Simulation summary

vdW-DF2 predicts that CuScSeS (Cm, monoclinic) has a ΔE<sub>mix</sub> vs. P3m1 ScCuSe<sub>2</sub> and P3m1 ScCuS<sub>2</sub> of 7.586 meV per atom.